compound  system  functional  remark  partial charge of the attacked germanium from Bader analysis [e]  partial charge (Bader) on the leaving Ge [e]
glassy GeSe  reaction Ge-Ge + H2 → Ge-H + H-Ge of one molecule with one Ge-Ge bond, at one 2.5 Å bond picked for a low product, with the attacked Ge bonded to 3 Se and 1 Ge, and the leaving Ge to 4 Ge at angles of 82°, 107° and 112° to the bond, before the molecule comes  r²SCAN+rVV10  a learned potential made the glass  0.71  0.08